compound & space group & system & theory & remark & result \\
\hline
HfZrO$_4$ (hafnium zirconate) & Pc, no. 7 & oxygen vacancy paired with hafnium-site magnesium (V$_\text{O}$–Mg$_\text{Hf}$), O site, CN = 2 Hf + 2 Zr, ⟨d⟩ = 2.19 Å, M = 1 μB (q = -1) and 0 μB (q = -2), metastable geometry for q = -1 & DFT-r2SCAN & the host also self-traps holes; such energies were too low in their lab check & vertical emission energy for radiative hole capture at charge state -2 2.72 eV; vertical optical ionization energy, hole to the valence band, initial charge state -1 4.37 eV \\
3C-SiC & F-43m & Cu on Si's site, net spin 2 μB at charge +1 and 3 μB at charge 0 & DD-r2SCAN & the spin is unsure; such values missed their lab check & vertical emission energy for recombination of a conduction band electron with the defect in charge state +1 2.12 eV; vertical photoionisation energy for electron release from charge state 0 2.52 eV; vertical emission energy for radiative hole capture at charge state 0 0.09 eV; vertical optical ionization energy, hole to the valence band, initial charge state +1 0.48 eV \\
β-gallium sesquioxide & - & oxygen-site selenium (Se$_\text{O}$), 3-fold Ga-coordinated O site, mean distance 1.91 Å, total magnetic moment 1 μB for q = +3 and 0 μB for q = +2 & DFT-r2SCAN & one charge is never the lowest (negative U); such energies were too low in their lab check & vertical emission energy for recombination of a conduction band electron with the defect in charge state +3 1.87 eV \\
diamond cubic Si & Fd-3m & S on Si's site next to Se on Si's site, net spin 0 μB at charge +2 and 1 μB at charge +1 & DFT-HSE06 & such energies were too low in their lab check & vertical emission energy for recombination of a conduction band electron with the defect in charge state +2 0.34 eV; vertical photoionisation energy for electron release from charge state +1 0.38 eV; vertical emission energy for radiative hole capture at charge state +1 0.76 eV; vertical optical ionization energy, hole to the valence band, initial charge state +2 0.80 eV \\
monoclinic hafnium(IV) oxide & P2$_1$/c, no. 14 & hydrogen interstitial defect paired with oxygen-site sulfur (H$_\text{i}$–S$_\text{O}$), 3-fold Hf-coordinated O site, mean distance 2.08 Å, total magnetic moment 1 μB for q = 0 and 0 μB for q = -1 & HISS & one charge is never the lowest (negative U); the host also self-traps holes; such values missed their lab check & vertical emission energy for radiative hole capture at charge state -1 1.68 eV; vertical optical ionization energy, hole to the valence band, initial charge state 0 5.44 eV \\
monoclinic zirconium(IV) oxide & - & nitrogen interstitial defect (N$_\text{i}$), net magnetization 0 μB (q = -1), 1 μB (q = -2) & DFT-r2SCAN & a lower electronic state was found; one charge is never the lowest (negative U); the host also self-traps holes; such energies were too low in their lab check & vertical emission energy for radiative hole capture at charge state -2 0.64 eV \\
zinc-blende gallium monophosphide & - & gallium vacancy (V$_\text{Ga}$), net magnetization 2 μB (q = -1), 1 μB (q = -2) & HISS & such values missed their lab check & vertical emission energy for recombination of a conduction band electron with the defect in charge state -1 1.10 eV; vertical photoionisation energy for electron release from charge state -2 1.75 eV; vertical emission energy for radiative hole capture at charge state -2 0.79 eV; vertical optical ionization energy, hole to the valence band, initial charge state -1 1.44 eV \\
β-trisilicon tetranitride & - & hydrogen interstitial defect paired with silicon-site magnesium (H$_\text{i}$–Mg$_\text{Si}$), net spin moment: 1 μB for charge 0, 0 μB for charge -1, metastable defect configuration for charge -1 & DD-r2SCAN & such values missed their lab check & vertical emission energy for recombination of a conduction band electron with the defect in charge state 0 4.51 eV; vertical photoionisation energy for electron release from charge state -1 6.36 eV; vertical emission energy for radiative hole capture at charge state -1 0.59 eV; vertical optical ionization energy, hole to the valence band, initial charge state 0 2.44 eV \\